Simulation summary

Compound & System & Method & Remark & Migration energy for exchange with a neighbouring Ti vacancy [eV] & Ea(vacancy hop) − Ea(Ti self-hop), from barrier difference minus vacancy binding [eV] \\
\hline
substitutional Ge on the Ti site in amorphous Ti₄₂Si₈N₅₀ & averaged over sites & DFT-r2SCAN & not checked against measurements; a learned potential made the glass; other atoms move most in some hops; some hops don't start from their lowest state; sites were chosen for an easy hop of the host's atom & 0.64 & -0.77 \\